{"compound": "Fe3TaHf2", "space_group": "No. 123", "method": "r²SCAN", "net spin moment [μ_B/atom]": 0.0}
{"compound": "UMgK2Te4", "space_group": "No. 10", "method": "r2SCAN+rVV10", "net spin moment [μ_B/atom]": 0.2}
{"compound": "NbNpRb2O6", "space_group": "No. 225", "method": "r²SCAN", "net spin moment [μ_B/atom]": 0.0}
{"compound": "NpCdSr2O6", "space_group": "No. 14", "method": "r²SCAN", "net spin moment [μ_B/atom]": 0.0}
{"compound": "Sn3RuY3", "space_group": "No. 12", "method": "r²SCAN", "net spin moment [μ_B/atom]": 0.1}
{"compound": "MnFe2F8", "space_group": "I-42m", "method": "r2SCAN+U", "net spin moment [μ_B/atom]": 0.0}
{"compound": "Ce5ON4", "space_group": "Immm", "method": "r²SCAN", "net spin moment [μ_B/atom]": 0.0}
{"compound": "GaAu6Cr", "space_group": "No. 69", "method": "r²SCAN", "net spin moment [μ_B/atom]": 0.0}